formula; space group; case; functional; calculated occupied-unoccupied gap [eV]; net magnetic moment of the simulation cell (spin only) [μ_B]; highest spin magnetic moment among all atomic sites [μ_B]
MgTa2O6; Pmn21; N substituting for O (site 4 of 4), 1 in 24; HSE06@PBE; 2.045; 1; 0.256